ε-Ag3Sn (0 0 1) surface in Pmmn by r2SCAN meta-GGA -> surface energy 0.68 J/m2
Sr3Ga3Ge2TaO14 (21-31) surface in P321 by r2SCAN meta-GGA -> surface energy 1.22 J/m2
ordered MgTe0.75S0.25 (1 2 2) surface in Pmm2 by r²SCAN+rVV10 -> surface energy 0.50 J/m2
Cu4CdZnSn2S8 in P-42m, (101) surface by r2SCAN meta-GGA -> surface energy 0.61 J/m2